Computed values

Calculations on N4Nb3Ta in No. 38 with r²SCAN yield a lattice parameter a of 2.948 Å, a b lattice parameter of 5.758 Å and a lattice parameter c of 10.22 Å.

Calculations on the (100) surface of In3Al2P5 in C2/m (16.2 Å film) with r²SCAN (remark: doubtful) yield an average DOS within approximately ±0.2 eV of the Fermi level of 0.243 states/eV per atom.

Calculations on Ga2In4Sr3 in No. 12 with MACE-MPA-0 (machine-learned potential) yield a bulk modulus B of 32 GPa.

Calculations on a neutral O vacancy (site 2 of 2) in Ti6C2NO3 in C2/m (36-atom cell, from the pure elements) with r²SCAN yield a defect formation enthalpy ΔHf of 5.14 eV.

Calculations on S_Te (site 2 of 7) in HfPd3SeTe7 in No. 156 (on 1 of 21 sublattice sites) with r²SCAN+rVV10 yield a substitutional energy of 0.14 eV.

With r²SCAN, we obtain for Ni4Ag3 in I4/mmm an average DOS within approximately ±0.4 eV of the Fermi level of 0.838 states/eV per atom, a spin polarization P close to the Fermi level of -65.88 % and a highest spin magnetic moment among all atomic sites of 0.734 μ_B.

With r²SCAN+SOC, we obtain for Ag3Al10Au9Cd2Sr6 in No. 3 (close dopant pair) an average DOS within approximately ±0.4 eV of the Fermi level of 0.449 states/eV per atom.

With HSE, we obtain for K2Sn3Te5 in No. 12 a lattice parameter a of 16.82 Å, a b lattice parameter of 4.504 Å, a lattice parameter c of 11.94 Å, a ρ of 4.686 g/cc, an average distance from each atom to its closest neighbor of 3.047 Å and a conventional unit cell angle β of 122.8 °.

With HSE, we obtain for V_Pd (q = 0) (8-fold site) in Al3CuPd4 in No. 123 (32-site supercell, all Δμ = 0 relative to the elemental phases) (remark: doubtful: it includes the strain energy of another functional's geometry) a defect formation enthalpy ΔHf of 2.00 eV.

With WC, we obtain for Co3RhY2 in No. 166 (remark: not the ground state) an average DOS within approximately ±0.4 eV of the Fermi level of 1.127 states/eV per atom, a spin polarization P close to the Fermi level of -32.21 % and a highest spin magnetic moment among all atomic sites of 0.897 μ_B.

With PET-OMat-S (machine-learned potential), we obtain for C4Mg3N8Zn in No. 5 a transverse elastic wave velocity in the polycrystal of 2.835 km s⁻¹ and a Debye characteristic temperature from elastic data of 393.6 K.

Calculations on FeHgO in C2/m with GGA-PBEsol yield a mean atomic volume of 15.8 Å3/atom.

Calculations on dizirconium carbide (Zr2C) in No. 164 with LDA yield an average DOS within approximately ±0.4 eV of the Fermi level of 0.832 states/eV per atom.

Calculations on HfMg2Sc3 in No. 123 with r²SCAN-L yield an average DOS within approximately ±0.4 eV of the Fermi level of 1.082 states/eV per atom.

Calculations on Ag_Sr in Ca2N4SrW in No. 31 (on 1 of 4 sublattice sites) with LDA yield a M_tot per cell of 0.999 μ_B and a highest spin magnetic moment among all atomic sites of 0.145 μ_B.

With rev-vdW-DF2, we obtain for Al2SeSi2Te in No. 10 a mean atomic volume of 25.5 Å3/atom.